Simulation summary

Formula & System & Method & Valence band maximum below the vacuum level [eV] \\
\hline
tetragonal HfO₂ & (101) facet, 8.8 Å thick layer & r2SCAN meta-GGA & 7.08 \\